Calculated properties

La5Pb3S (space group P6_3/mcm, hexagonal), neutral lead vacancy defect, 36-site supercell, all Δμ = 0 relative to the elemental phases | DFT (PBEsol) | energy of formation 2.80 eV
CaMnIrGe2 (space group I-4m2, tetragonal), (100) face, 8.0 Å thick layer | HISS | net spin moment 0.78 μB/atom